Calculated properties

| compound | symmetry | case | method | remark | result |
|---|---|---|---|---|---|
| ZnSn2CdO4 | Pmm2 | external pressure of 3 GPa | PBE+D3(BJ) | - | density of states N(E) averaged over approximately EF ± 0.2 eV 0.117 states/eV per atom |
| molybdenum monocarbide | F-43m | lattice parameters set to TaC values | DFT-PBEsol | - | density of states N(E) averaged over approximately EF ± 0.2 eV 0.721 states/eV per atom |
| PdIrTi2Si4 | Pm | [010] axis strained uniaxially by +1.5% | LAK | - | density of states N(E) averaged over approximately EF ± 0.2 eV 0.448 states/eV per atom |
| Mn6SnBi | P-6m2 | -3% biaxial strain in the (11-20) plane | DFT (r2SCAN) | doubtful | density of states N(E) averaged over approximately EF ± 0.2 eV 0.807 states/eV per atom; near-EF spin polarization -3.49 % |
| L11 CuNi | R-3m | - | rVV10 | doubtful | density of states N(E) averaged over approximately EF ± 0.2 eV 0.840 states/eV per atom |
| VTaO4 | Cmmm | - | DFT (LDA) | - | density of states N(E) averaged over approximately EF ± 0.2 eV 0.582 states/eV per atom; near-EF spin polarization 86.36 %; largest on-site spin moment 1.569 μB |
| Ni2GeSi | P21/m | - | DFT-PBEsol | - | density of states N(E) averaged over approximately EF ± 0.2 eV 0.265 states/eV per atom |
| Ti2Mo2CN | I-4m2 | +1.2% biaxial strain in the (100) plane | DFT (r2SCAN) | - | density of states N(E) averaged over approximately EF ± 0.2 eV 0.775 states/eV per atom; strain-induced change in total energy 3.859 meV per atom; ⟨σ∥⟩ (tension positive) 4.146 GPa |
| AlAg | Pm | biaxial ε∥ = +3%, (001) plane | MS2 | - | density of states N(E) averaged over approximately EF ± 0.2 eV 0.295 states/eV per atom |
| BaNbMnP2 | I-4m2 | - | DFT-PBE | - | density of states N(E) averaged over approximately EF ± 0.2 eV 0.504 states/eV per atom; near-EF spin polarization -18.00 %; largest on-site spin moment 2.983 μB |
| WAgP2Se6 | C2 | - | r2SCAN+rVV10 | - | density of states N(E) averaged over approximately EF ± 0.2 eV 0.508 states/eV per atom |
| CoNiB2 | P21/m | - | revPBE | - | density of states N(E) averaged over approximately EF ± 0.2 eV 0.493 states/eV per atom |